First-principles data

ZnEt2 adsorbed on Si0.5Ge0.5(100), with OH on each dimer's Si and H on its Ge, on alternate sides of the row (molecular adsorption, coverage 0.82 nm⁻²) was studied in ωB97M-V//r2SCAN+rVV10 (remark: not checked against measurements; one random arrangement of the alloy; at best metastable, as a reacted form is lower in r2SCAN+rVV10), where its E_ad (negative values indicate attraction to the surface) equals -0.84 eV. H2 adsorbed on W(110) was studied in optB88-vdW//rev-vdW-DF2 (remark: the same calculation in rev-vdW-DF2 missed its lab check), where its adsorption energy, with more negative values meaning stronger binding equals -0.37 eV. W(CO)6 on an amorphous Al2O3 film surface with [OH] = 7.2 nm⁻² (molecular adsorption, coverage 0.90 nm⁻²) was studied in HSE06-D3//r2SCAN+rVV10 (remark: not checked against measurements; one small patch, and a learned potential made the glass; the surface is metastable, as it has a lower form; a bond of the surface opens), where its E_ad (negative values indicate attraction to the surface) equals -0.91 eV. CH2CHI/Ir(111) was studied in rev-vdW-DF2 (remark: this method missed its lab check; some starts fell apart, so it may be short-lived), where its adsorption energy, with more negative values meaning stronger binding equals -1.89 eV and its reaction energy to form it from the gases CH4, HI and H2 equals 0.98 eV.